Computed values

r2SCAN gives an O atom (bonded to 3 In and 1 Zn; 3.00 Å from the defect) at interstitial H (charge -1; as H on metal; nearest metals Ga at 1.6 Å, Zn at 1.8 Å, Ga at 2.9 Å, Ga at 3.2 Å and In at 3.4 Å) in amorphous phase of In-Ga-Zn-O with 3:2:1 cation stoichiometry (remark: such values missed their lab check; a learned potential made the glass; usually not the lowest form at this charge) a quadrupole coupling C_Q of ¹⁷O of -2.17 MHz and a field-gradient asymmetry η of 0.69. r²SCAN+rVV10 predicts that a P4mm PbZr0.5Ti0.5O3(001) slab between two LaO-terminated LaNiO3(001) electrodes held at the same potential (17 cation planes thick, ending in (Zr,Ti)O2, ordered alloy, cubic perovskite LaNiO3 strained to fit the film, abrupt single-domain model, planes counted from the interface that the polarization points away from) (remark: not checked against measurements; the electrode is strained by up to 5.1%) has an out-of-plane polar cation-anion offset in cation plane 13 of 0.29 Å, an out-of-plane polar cation-anion offset in cation plane 14 of 0.38 Å, an out-of-plane polar cation-anion offset in cation plane 15 of 0.28 Å, an out-of-plane polar cation-anion offset in cation plane 16 of 0.39 Å and an out-of-plane polar cation-anion offset in cation plane 17 of 0.25 Å.